Simulation summary

Task: estimate the HSE06 hybrid DFT result for the (10-10) surface of Y2Fe3Si (P63/mmc) (13.2 Å film).
Answer: magnetic moment 1.15 μB/atom

Task: estimate the HSE06 hybrid DFT result for S substituting for Se (site 4 of 10) in Nb3Se5 (P1) (1 in 30).
Answer: computed E$_{LUMO}$ − E$_{HOMO}$ 0.000 eV

Q: What does HSE06 hybrid DFT give for the (100) NbSi$_{4}$Ti surface (C2/m) (t$_{film}$ = 13.6 Å) (remark: doubtful: it includes the strain energy of another functional's geometry)?
A: The surface formation energy is 1.70 J m⁻².

Task: estimate the PET-OMat-S (machine-learned potential) result for Ca$_{4}$PSn (P4/mmm) (remark: without LO-TO splitting).
Answer: highest Γ-point phonon frequency 205 cm^-1

Q: What does r2SCAN meta-GGA give for a neutral Si vacancy in ZrPdSi (Pnma) (24-atom cell, from the pure elements)?
A: The energy of formation is 3.47 eV.

Q: What does HSE06 hybrid DFT give for palladium silicide (P31m)?
A: The near-Fermi-level density of states (DOS, window half-width ≈ 0.4 eV) is 0.165 states/eV per atom.

Task: estimate the HISS result for the (010) CaF$_{4}$Mg surface (C2/c) (t$_{film}$ = 10.8 Å).
Answer: computed electronic band gap 9.96 eV

Q: What does HSE06 hybrid DFT give for neutral Sn$_{\mathrm{Si}}$ (site 1 of 3) in Ge$_{8}$Si$_{7}$Sn (P3m1) (32-atom supercell)?
A: The computed max. energy gap near E$_{F}$ is 0.640 eV and the computed E$_{LUMO}$ − E$_{HOMO}$ is 0.640 eV.

Q: What does HSEsol give for the (0001) D019 Co$_{3}$Pt surface (t$_{film}$ = 6.1 Å) (remark: doubtful)?
A: The near-Fermi-level density of states (DOS, window half-width ≈ 0.2 eV) is 0.253 states/eV per atom and the spin polarisation near the Fermi level is -2.09 %.

Q: What does MS0 give for the (100) B$_{2}$LaNRh$_{2}$ surface (I4/mmm) (t$_{film}$ = 9.7 Å) (remark: doubtful: it includes the strain energy of another functional's geometry)?
A: The surface formation energy is 2.01 J m⁻².

Q: What does r2SCAN meta-GGA give for Co$_{2}$IrRuZn$_{12}$ (Fmm2)?
A: The calculated density is 9.515 g/cm³, the mean nearest-neighbor separation is 2.555 Å, the unit-cell parameter a is 8.395 Å, the cell length b is 10.43 Å, the c is 9.529 Å and the average bond length from Ir to its 12 closest atoms is 2.657 Å.

Q: What does HSE06 hybrid DFT give for the (010) K$_{2}$PtSb$_{2}$ surface (Cmcm) (t$_{film}$ = 14.5 Å)?
A: The surface formation energy is 0.19 J m⁻².